DFT results

LaPtGeSi2 [I4mm]
functional: r²SCAN
theoretical density: 8.06 g/cm³
E_hull (compound itself excluded from the hull): 45 meV per atom
cohesive energy Ec: 5.40 eV atom⁻¹
DOS(EF): 0.24 per eV per atom

Cs2Mg2Mo3O12 [P213]
functional: r²SCAN
theoretical density: 4.10 g/cm³
E_hull (compound itself excluded from the hull): -30 meV per atom
cohesive energy Ec: 5.38 eV atom⁻¹

cubic RbMgBO3 [P2_13]
functional: r²SCAN
theoretical density: 3.36 g/cm³
E_hull (compound itself excluded from the hull): -1 meV per atom
cohesive energy Ec: 5.48 eV atom⁻¹

monoclinic Ga2S3 [Cc]
functional: r2SCAN+rVV10
theoretical density: 3.65 g/cm³
E_hull (compound itself excluded from the hull): -36 meV per atom
cohesive energy Ec: 3.87 eV atom⁻¹
experimental value: density = 3.65 g/cm³ (298 K), cohesive energy = 3.92 eV per atom (heats of formation)

2H-LiNbS2
functional: r2SCAN+rVV10
theoretical density: 4.33 g/cm³
E_hull (compound itself excluded from the hull): 34 meV per atom
cohesive energy Ec: 5.13 eV atom⁻¹

L21 Co2VGa
functional: PBEsol
theoretical density: 8.63 g/cm³
DOS(EF): 0.44 per eV per atom

Sc4MgNi2Pd2 [I4/mmm]
functional: BEEF-vdW
theoretical density: 5.53 g/cm³
DOS(EF): 0.76 per eV per atom

PbO [P63mc]
functional: r2SCAN+rVV10
theoretical density: 8.78 g/cm³
E_hull (compound itself excluded from the hull): 280 meV per atom
cohesive energy Ec: 3.97 eV atom⁻¹
experimental value: PbO (litharge, P4/nmm): density = 9.14 g/cm³; PbO (phase not stated): cohesive energy = 661.5 kJ/mol (298.15 K, atomisation enthalpy at 298 K)